Computed values

A (112̄0) slab of Hg₂ZnTe₃ (space group P3m1, No. 156) (d_slab = 6.7 Å) was studied in LDA, where its ionisation energy equals 5.25 eV.

Within r²SCAN+D3(BJ), a two-dimensional structure of BaBi₂O₄ (space group R3̄m, No. 166) (layer count 3) is found to have an ionisation energy of 4.67 eV.

A (112̄0) slab of Hf₂PtNiSi₂ (space group R3m, No. 160) (d_slab = 8.3 Å) was studied in LDA, where its ionisation energy equals 4.30 eV.

Within PBEsol, the (100) surface of HgZn2Te3 (space group I-4m2) (4.4 Å film) is found to have an ionisation energy of 5.11 eV.

A (010) slab of TlAuI₆ (space group C2/m, No. 12) (d_slab = 11.2 Å) was studied in optB88-vdW, where its ionisation energy equals 6.06 eV.

Within HSE06, a (101) slab of Sr₂Sb₂Te (space group I4/mmm, No. 139) (d_slab = 8.3 Å) is found to have an ionisation energy of 2.94 eV.

Within r²SCAN, the (100) surface of Rb2RuCl5Br (space group I4mm) (10.6 Å film) is found to have an ionisation energy of 6.10 eV.

A (100) film of SrS3 (about 13 Å thick) was studied in BEEF-vdW, where its ionisation energy equals 5.69 eV.